We ran optB88-vdW//r2SCAN+rVV10 on the reaction [C2H2N3]H* + HfCl4 → [C2H2N3]HfCl3* + HCl at a full inhibitor layer of 1,2,4-triazole (bound by triazole → C2H3N3*; 3.8 per nm²) on pristine Ru(0001) (slab cell with a surface area of 1.57 nm²) (remark: not checked against measurements) and found that its energy of the separated products relative to the separated reactants is -0.60 eV.

We ran rev-vdW-DF2 on loss of one H atom from adsorbed CH4 to the surface, forming CH3* and H*, on Si-terminated CoSi2(111) (remark: not checked against measurements) and found that its reaction energy for separately adsorbed reactants and products is -0.12 eV.

We ran optB88-vdW//rev-vdW-DF2 on Si2H6(a) + F(a) → SiH3SiH2(a) + HF(a) on Mo3Si(110) (Si-terminated) (remark: not checked against measurements; an adsorbate has partly split) and found that its reaction energy for separately adsorbed reactants and products is 0.77 eV.

We ran r2SCAN+rVV10 on the reaction SiCl3* → SiCl2* + Cl* (decomposition of an adsorbed fragment; the group's Cl moves to a surface Si atom that is two bonds from its site, and its Si atom bonds to a surface Ge atom that is two bonds from its site) at the two atoms of one dimer (Si-SiCl3 and Si-Cl) on otherwise clean Si0.5Ge0.5(001)-(2×1) strained to the Si lattice constant (−2.0%) (lateral cell area of 2.36 nm²) (remark: not checked against measurements; a state with two lone dangling bonds may have a lower, spin-polarized form; one random arrangement of the alloy; the reference surface relaxed to a lower form) and found that its reaction energy (negative = exothermic) is -0.16 eV.